| crystal | system | functional | remark | ⁷¹Ga quadrupolar coupling constant C_Q [MHz] |
|---|---|---|---|---|
| amorphous InGaZnO4 (cooled at 270 K/ps) | Ga atom (bonded to 4 O; 3.98 Å from the defect) at interstitial H (charge -1; as H on metal; nearest metals Ga at 1.7 Å, Zn at 1.8 Å, Zn at 2.6 Å, In at 3.0 Å and Ga at 3.1 Å) | HSE06 on r2SCAN geometries | such values missed their lab check; a learned potential made the glass; usually not the lowest form at this charge | 35.9 |